Computed values

When ZnTe (P6422) (+6.75% shear strain between [0001] and [1-100]) is calculated with DFT (r2SCAN), the energy relative to the unstrained structure is 11.67 meV atom⁻¹ and the shear stress τ is 2.125 GPa.